{"formula": "Sc4Be3Ge4", "sg": "P3m1", "xc": "r2SCAN meta-GGA", "mean atomic volume [Å³/atom]": 17}
{"formula": "RbNaV2O6", "sg": "C2/c", "xc": "r2SCAN meta-GGA", "mean atomic volume [Å³/atom]": 16}
{"formula": "LiAlMo4O8", "sg": "F-43m", "xc": "r²SCAN+U", "mean atomic volume [Å³/atom]": 11}
{"formula": "Li3CrI6", "sg": "C2/m", "xc": "r²SCAN+rVV10", "mean atomic volume [Å³/atom]": 30}